Computed values

At the HSE06@PBE level, Na$_4$B$_2$O$_5$ (C2/c, monoclinic) (under biaxial strain of +1% in the (100) plane) shows a calculated band gap of 5.30 eV.
According to PET-MAD-S 1.6+D3(BJ) (machine-learned potential), Ga$_3$PAsSb (Imm2, orthorhombic) has a volume of 23.4 Å³ per atom.
At the PBE+D3(BJ) level, SnSSe (P63mc) (-0.8% biaxial strain in the (0001) plane) shows a volume of 23.7 Å³ per atom.
At the GGA-PBE level, CoCu2 (Fm-3m) shows a lowest optical phonon at the zone centre (negative if imaginary) of 165.5 cm⁻¹.